Q: What does SevenNet-l3i5 (machine-learned potential) give for rhombohedral Sc₂SbS (space group R-3m, No. 166)?
A: The ΔEf is -1.43 eV/atom.

Task: estimate the r2SCAN+D3(BJ) result for monoclinic C₄H₃OsO₄P (space group Cc, No. 9) (remark: doubtful).
Answer: hole eff. mass (directional harmonic avg.) 7.380 m0